formula; functional; remark; thermochemical threshold energy at 0 K [eV]
F atom elimination from SnH2F2 upon gas-phase electron capture to leave the SnH2F⁻ anion; CCSD(T)//ωB97X-D3(BJ); not checked against measurements; 2.75